First-principles data

DFT-r2SCAN gives Sc2TiN3 in Cmmm a bulk modulus of 237 GPa.
r2SCAN+D3(BJ) gives SnPt2STe4Se in #8 (shear strain of +1.5% between the [001] and [010] directions) a mean distance to the nearest neighbour of 2.593 Å, a shortest distance from Te to its first shell of neighbours of 2.657 Å and a longest distance from Te to its first shell of neighbours of 3.537 Å.
PET-OMat-S (machine-learned potential) predicts that Hf4MnPd3 in #123 has an energy of formation of -0.55 eV/atom.
SevenNet-l3i5 (machine-learned potential) gives RhMn in Pm-3m a shear modulus (Hill average) of 70.65 GPa, a Young's modulus (Hill average) of 188.4 GPa, an elastic constant C11 of 257.9 GPa, an elastic constant C12 of 154.5 GPa, an elastic constant C44 of 87.07 GPa and a Poisson's ratio (Hill average) of 0.334.
DFT (LDA) predicts that Hf6ZnBi2 in #189 has a density of states within about 0.2 eV of the Fermi level of 0.447 states/eV per atom.
PBEsol+DMFT gives WMoCo8Al2 in #156 a largest lasting moment of a d shell in the paramagnet of 0.374 μB, a largest instantaneous moment of a d shell of 1.784 μB and a mass enhancement of the quasiparticles of 1.486.
DFT-HSE06 predicts that LaRuZn4 in F-43m has a theoretical band gap of 0.00 eV.
DFT-r2SCAN gives LiLuNiGe in #216 a bulk modulus of 106 GPa.
PET-OMat-S (machine-learned potential) predicts that ZrCr2Pd9 in P4/mmm has a bulk modulus of 142 GPa.
MACE-MPA-0+D3(BJ) (machine-learned potential) gives Bi4S3Te3 in #160 a volume of 29.6 Å³/atom.
mBJ predicts that Sn3GeO8 in #47 (ε_biax = +1% in the (010) plane, all other strains zero) has a mean electron mass of 0.25 m_e.
MACE-MPA-0 (machine-learned potential) predicts that SrInAlSe4 in #125 has a volume of 29.8 Å³/atom.
PET-MAD-S 1.6 (machine-learned potential) gives Ga3PBi2 in #123 (remark: without LO-TO splitting) a top optical phonon of 148 cm-1.
DFT-r2SCAN predicts that YTi2B2 in #139 (in the LaTi2B2 lattice) has a density of states within about 0.2 eV of the Fermi level of 0.789 states/eV per atom.
SevenNet-l3i5 (machine-learned potential) gives Zr6CoSe2 in #189 a bulk modulus of 102 GPa.
EAM (force field) predicts that Fe7Ni in #139 (remark: without LO-TO splitting) has a top optical phonon of 298 cm-1.
rMS-RPBEl gives Yb2Eu2Bi2O in #139 (remark: doubtful: the average over energy may be far from the value at the Fermi level itself, and can even change the other way) a density of states within about 0.2 eV of the Fermi level of 0.860 states/eV per atom.
DFT-HSE06 gives Pb2CdSnS4 in #166 an energy of formation of -0.52 eV/atom.
DFT-PBEsol predicts that a sheet of ScSbSe3 has a lowest optical phonon at the zone centre (negative if imaginary) of 58.19 cm⁻¹.
DFT-r2SCAN gives PdNi2B in #63 (-0.5% isotropic strain within the (001) plane) a lattice constant a of 2.951 Å, a lattice constant b of 8.278 Å, a lattice constant c of 6.724 Å, a density of 9.489 g/cm³, a mean distance to the nearest neighbour of 2.087 Å and a shortest distance from Pd to its first shell of neighbours of 2.255 Å.
PET-OMat-S (machine-learned potential) predicts that TiPdCuIn in #216 has a lowest optical phonon at the zone centre (negative if imaginary) of 108.4 cm⁻¹.
DFT-PBEsol gives ZnRhSi2 in #129 (uniaxial [010] strain of +4.5%) a density of states within about 0.2 eV of the Fermi level of 0.303 states/eV per atom and a uniaxial stress, positive in tension of 3.018 GPa.
mBJ predicts that ScAl3N4 in R3m (-1.5% biaxial strain in the (11-20) plane) has a theoretical band gap of 4.25 eV.
DFT-PBEsol predicts that Al7P4As3 in #160 has a hole mass (harmonic mean over directions) of 0.376 m_e.